Simulation summary

CH2CHCHO(ads) on Ni(111); RPBE//rev-vdW-DF2 (remark: the same calculation in rev-vdW-DF2 missed its lab check); E_ads (negative if bound): -0.49 eV; formation energy (gas-phase references: CH4, H2O, H2): 4.35 eV
PH3/β-Si3N4(0001) with 6.0 NH2 and 6.0 NH per nm², coverage 0.67 per nm², intact; HSE06-D3//r2SCAN+rVV10 (remark: not checked against measurements); adsorption energy E_ads (negative = exothermic): -0.30 eV
cyclo-CH2CH2CH2CHCH adsorbed on Ir(111); r2SCAN+rVV10//rev-vdW-DF2 (remark: the same calculation in rev-vdW-DF2 missed its lab check); E_ads (negative if bound): -1.84 eV; E_f (vs. CH4(g), H2(g)): 3.59 eV
SiF4(ads) on Mo(321); optB88-vdW//rev-vdW-DF2 (remark: the same calculation in rev-vdW-DF2 missed its lab check); E_ads (negative if bound): -0.35 eV; formation energy (gas-phase references: HF, SiH4, H2): -5.71 eV
SiCl3CH2CHCH2/PtSi(011), Si-terminated, axes b < a < c; r2SCAN+rVV10//rev-vdW-DF2 (remark: the same calculation in rev-vdW-DF2 missed its lab check); E_ads (negative if bound): -2.12 eV; formation energy ΔEf with respect to gaseous CH4, SiH4, HCl and H2: -1.46 eV
Mo(CO)6 adsorbed on bare NiSi(010), in the setting Pnma, whose b is the shortest axis, coverage 0.89 per nm², intact; rev-vdW-DF2 (remark: not checked against measurements; the thin slab distorts; the surface is metastable, as it has a lower form; at best metastable, as a reacted form is lower in r2SCAN+rVV10; a bond of the surface opens); adsorption energy E_ads (negative = exothermic): -1.49 eV
SiMe3(NMe2) adsorbed on hydroxylated α-Al2O3(0001), with 15.3 bridging OH per nm², coverage 0.73 per nm², intact; RPA+rSE@PBEsol//r2SCAN+rVV10 (remark: not checked against measurements); adsorption energy E_ads (negative = exothermic): -0.73 eV
CH3 adsorbate on Si-terminated RhSi(011) with the MnP structure (lattice axes b < a < c); r2SCAN+rVV10//rev-vdW-DF2 (remark: the same calculation in rev-vdW-DF2 missed its lab check); E_ads (negative if bound): -2.59 eV; E_f (vs. CH4(g), H2(g)): -0.24 eV
SiMe2Cl2 adsorbed on Si0.5Ge0.5(100)-(2×1), with one H on each dimer atom, coverage 0.82 per nm², intact; ωB97M-V//r2SCAN+rVV10 (remark: not checked against measurements; one random arrangement of the alloy); adsorption energy E_ads (negative = exothermic): -0.44 eV
Ta(NMe2)5 adsorbed on fluorinated monoclinic ZrO2(-111), with 18.0 F per nm², coverage 0.75 per nm², intact; r2SCAN+rVV10 (remark: not checked against measurements; the surface is metastable, as it has a lower form; a bond of the surface opens); adsorption energy E_ads (negative = exothermic): -1.70 eV
acetylacetone (enol) adsorbed on fluorinated wurtzite ZnO(10-10), with 11.9 F per nm², coverage 0.75 per nm², intact; r2SCAN+rVV10 (remark: not checked against measurements; the surface is metastable, as it has a lower form; at best metastable, as a reacted form is lower in r2SCAN+rVV10; a bond of the surface opens); adsorption energy E_ads (negative = exothermic): -1.31 eV
NH3 adsorbed on the bare (110) facet of Ta, coverage 0.81 per nm², intact; vdW-DF2 (remark: the same calculation in r2SCAN+rVV10 missed its lab check); adsorption energy E_ads (negative = exothermic): -0.83 eV
PF3 adsorbate on the (101) surface of α-cristobalite SiO2 with a single silanol coverage of 4.9 per nm², coverage 0.61 per nm², intact; HSE06-D3//r2SCAN+rVV10 (remark: the same calculation in r2SCAN+rVV10 missed its lab check); adsorption energy E_ads (negative = exothermic): -0.30 eV
Si(nPr)(OMe)3 adsorbed on amorphous HfO2 with 6.7 OH per nm², coverage 0.42 per nm², intact; RPBE-D3//r2SCAN+rVV10 (remark: not checked against measurements; one small patch, and a learned potential made the glass); adsorption energy E_ads (negative = exothermic): -1.27 eV
SiH4 adsorbed on GaN(0001), with H on three in four of the top Ga atoms, coverage 0.95 per nm², intact; HSE06-D3//r2SCAN+rVV10 (remark: not checked against measurements; the slab has an unscreened polarization field); adsorption energy E_ads (negative = exothermic): -0.70 eV
Si-terminated hexagonal MoSi2(10-11) with adsorbed SiBr2I2; RPBE//rev-vdW-DF2 (remark: the same calculation in rev-vdW-DF2 missed its lab check); E_ads (negative if bound): 0.31 eV; formation energy ΔEf with respect to gaseous HBr, SiH4, HI and H2: -2.16 eV